Simulation summary

crystal & space group & system & functional & remark & on-site spring constant k_min of germanium in the most compliant direction [eV/Å²] & middle eigenvalue of the on-site force-constant matrix of Ge [eV/Å²] & largest eigenvalue of the on-site force-constant matrix of Ge [eV/Å²] \\
\hline
zinc-blende AlAs & F-43m & Ge on As's site, charge +1, 2 unpaired electrons & DFT (r2SCAN) & rough, as its electronic state depends on the k-points; sensitive to a small gap between the defect's levels & 5.5 & 5.5 & 10.8 \\